| Formula | System | Functional | Remark | Initial-state Hf 4f binding-energy shift caused by the defect (one atom 2.9 Å from the defect's centre) [eV] | Initial-state O 1s binding-energy shift caused by the defect (one atom 3.0 Å from the defect's centre) [eV] | Initial-state O 1s binding-energy shift caused by the defect (one atom 3.3 Å from the defect's centre) [eV] | Initial-state O 1s binding-energy shift caused by the defect (one atom 3.4 Å from the defect's centre) [eV] | Initial-state O 1s binding-energy shift caused by the defect (one atom 3.5 Å from the defect's centre) [eV] | Initial-state O 1s binding-energy shift caused by the defect (one atom 3.6 Å from the defect's centre, the 3rd highest in value of 3 sorts there) [eV] |
|---|---|---|---|---|---|---|---|---|---|
| amorphous SiO₂ with an amorphous HfO₂ overlayer | O vacancy with added 2 F (charge 0; 0.8 Å into the amorphous HfO2 from the interface; nearest its centre are F at 0.9 Å, F at 1.3 Å and Hf at 1.8 Å) in a stack | PBEsol on HSE06 geometries | atoms' shifts narrowly missed their lab check; one small model of the interface; includes a wider rearrangement of the stack | -0.53 | 0.21 | -0.32 | -0.11 | -0.03 | -0.47 |